[DFT (PBE)] NbS2ScSe2 (P3m1, #156): density of states within about 0.4 eV of the Fermi level = 0.698 states/eV per atom
[PBEsol+D3(BJ)] (010) In3P2Sb surface (Imm2, #44), d_slab = 19.3 Å: electron affinity = 4.0 eV
[DFT (PBE)] A15 AuZr3, neutral vacant zirconium site (Va_Zr), 32-atom host supercell: density of states within about 0.4 eV of the Fermi level = 1.090 states/eV per atom
[SevenNet-l3i5 (machine-learned potential)] hcp Ir (P6_3/mmc, #194), neutral oxygen in an interstitial position (O_i), 36-atom cell, chemical potentials of the pure elements: formation energy = 3.2 eV
[DFT (PBE)] (11-20) C2CrSc surface (P6_3/mmc, #194), d_slab = 4.9 Å (remark: doubtful): surface energy = 2.5 J/m2
[DFT (PBE)] InGa2AlO6 (Cm), neutral O vacancy (next to 2 Al), 30-atom cell, from the pure elements: formation energy = 5.3 eV
[hybrid DFT (HSE06)] SrLi4CTe (R3m), (11-20) surface, 4.3 Å film (remark: doubtful: the cells may differ in a second way, such as a distortion that only some of them made, so their differences needn't come from the stated change): computed band gap = 0.9 eV
[AM05] (001) MoW surface (P2_1/m, #11), d_slab = 15.6 Å: density of states within about 0.2 eV of the Fermi level = 0.633 states/eV per atom
[DFT (PBEsol)] Li2AuAlAs2 (R3m): density of states within about 0.2 eV of the Fermi level = 0.111 states/eV per atom
[DFT (PBEsol)] (100) C5HfTa4 surface (C2/m, #12), d_slab = 4.6 Å: mean distance to the nearest neighbour = 2.043 Å, distance between the film's outermost nuclei = 3.501 Å, shortest distance between two atoms = 1.990 Å
[DFT (LDA)] Mg2O7Zn5 (R3m, #160), aluminum-for-magnesium substitution (Al_Mg) (site 2 of 2), substitution level 1/6 (remark: doubtful: it includes the strain energy of another functional's geometry): substitution energy = 0.0 eV
[MACE-MPA-0 (machine-learned potential)] (010) CdMgO3Zn surface (Cm, #8), d_slab = 6.6 Å: surface energy = 0.9 J/m2
[RPBE] M'-O4TaY, neutral yttrium antisite on the tantalum site (Y_Ta), 24-atom host supercell: net spin moment of the cell = 2 μB, largest spin moment on one atom = 0.487 μB
[GFN1-xTB (tight binding)] GeSi7 (R3, #146), -1.5% biaxial epitaxial strain on (0001), i.e. {111} referred to the cubic parent cell: density of states within about 0.4 eV of the Fermi level = 0.291 states/eV per atom
[DFT (PBE)] Tl5InI6, sheet (remark: doubtful): electron affinity = 2.6 eV
[DFT (PBE)] BaFe2HfO6 (R3, #146): computed widest gap near the Fermi level = 0.892 eV, computed gap between filled and empty levels = 0.892 eV